First-principles data

4-layer InSe in the AbbA-BaaB-AccA-CaaC stacking order, sites lettered from the bottom, anions in capitals by rev-vdW-DF2 (remark: not checked against measurements; sensitive to the choice of valence shells) => interlayer binding energy per van der Waals gap 15.62 meV Å⁻²
7-layer stack of BN in Ab Bc Ca Ab Bc Ca Ab stacking, sites lettered from the bottom, anions in capitals by rev-vdW-DF2 (remark: not checked against measurements; this method probably binds layers somewhat too strongly) => interlayer binding energy per van der Waals gap 21.47 meV Å⁻²
α-In2Se3-prototype In2S3 bilayer (top layer fourfold side down, bottom layer fourfold side up) sliding from AcBbA BcCaB to AcBbA CaAbC, at +2% biaxial strain, sites lettered from the bottom, anions in capitals by LDA (remark: not checked against measurements; a layer's own planes slip at some shifts, so it may keep its form only by symmetry; the LDA lacks long-range dispersion) => interlayer adhesion energy 9.91 meV Å⁻²
bilayer of GaSe-type In2SSe (S-In-In-Se from the bottom) on GaSe-type In2SSe (Se-In-In-S from the bottom) sliding from AbbA BaaB to AbbA CbbC stacking, sites lettered from the bottom, anions in capitals by rev-vdW-DF2 (remark: not checked against measurements; sensitive to the choice of valence shells) => interlayer binding energy (in AbbA CbbC stacking) 15.93 meV/Å², energy barrier for layer sliding from AbbA CbbC stacking 24.48 meV per unit cell, sliding barrier per area (out of AbbA CbbC stacking) 1.805 meV/Å², activation energy for interlayer sliding from AbbA BaaB stacking 19.98 meV per unit cell, peak interlayer shear stress (out of AbbA CbbC stacking) 409 MPa
6-layer WS2 stacked as AbA BcB CaC AbA CaC BcB (anion sites upper case, cation sites lower case), sites lettered from the bottom, anions in capitals by optB86b-vdW (remark: not checked against measurements; this method probably binds layers somewhat too strongly) => interlayer binding energy per van der Waals gap 25.14 meV Å⁻²
a bilayer of GaSe-type GaInSe2 (Se-Ga-In-Se from the bottom) on GaSe-type GaInSe2 (Se-In-Ga-Se from the bottom) sliding from AbbA BccB to AbbA CaaC stacking, sites lettered from the bottom, anions in capitals by rev-vdW-DF2 (remark: not checked against measurements; sensitive to the choice of valence shells) => interlayer adhesion energy 15.58 meV Å⁻², interlayer sliding barrier 18.00 meV per unit cell, area-normalized sliding barrier 1.364 meV Å⁻², ideal interlayer shear strength 305 MPa
4-layer GaS with AbbA BccB AbbA BccB stacking, sites lettered from the bottom, anions in capitals by optB86b-vdW (remark: not checked against measurements; this method probably binds layers somewhat too strongly) => interlayer binding energy per van der Waals gap 19.26 meV Å⁻²
ZrSSe(Se-Zr-S)/ZrSe2 on sliding AbC AbC → AbC BcA, ZrSSe on top and its atoms listed from the bottom, sites lettered from the bottom, anions in capitals, strained to a common lattice by optB86b-vdW (remark: not checked against measurements; sensitive to the choice of valence shells) => AbC AbC stacking interlayer binding energy 23.33 meV Å⁻², sliding barrier starting from the AbC AbC stacking configuration 39.15 meV per unit cell, area-normalized sliding barrier from AbC AbC stacking 3.241 meV Å⁻², sliding activation energy out of AbC BcA stacking 2.37 meV per unit cell, ideal interlayer shear strength for sliding from AbC AbC stacking 575 MPa
AbC AbC → AbC BcA sliding path of parallel bilayer CdBr2, sites lettered from the bottom, anions in capitals by optB86b-vdW (remark: not checked against measurements; sensitive to the choice of valence shells) => AbC AbC stacking interlayer binding energy 15.71 meV Å⁻², sliding barrier starting from the AbC AbC stacking configuration 15.03 meV per unit cell, area-normalized sliding barrier from AbC AbC stacking 1.103 meV Å⁻², sliding activation energy out of AbC BcA stacking 12.96 meV per unit cell, ideal interlayer shear strength for sliding from AbC AbC stacking 235 MPa
SnS2/CuInP2Se6 heterostructure (monolayer on polar monolayer), √3×√3 on 1×1 cells, rotated by 30°, the polar layer strained to fit, the polar layer's dipole away from SnS2, which lies on its side without the Cu by rev-vdW-DF2 (remark: not checked against measurements; sensitive to the choice of valence shells) => interlayer adhesion energy 18.06 meV Å⁻², vdW gap d_vdW (atomic plane to atomic plane) 3.030 angstrom
a bilayer of MoSSe (S-Mo-Se from the bottom) on MoSSe (Se-Mo-S from the bottom) sliding from AbA BcB to AbA CaC stacking, at -2% biaxial strain, sites lettered from the bottom, anions in capitals by LDA (remark: not checked against measurements; the LDA lacks long-range dispersion) => interlayer adhesion energy 13.05 meV Å⁻²
a bilayer of ZrSSe (Se-Zr-S from the bottom) on SnS2 sliding from AbC AbC to AbC BcA stacking, sites lettered from the bottom, anions in capitals, strained to a common lattice by LDA (remark: not checked against measurements; the LDA lacks long-range dispersion) => AbC AbC stacking interlayer binding energy 13.57 meV Å⁻²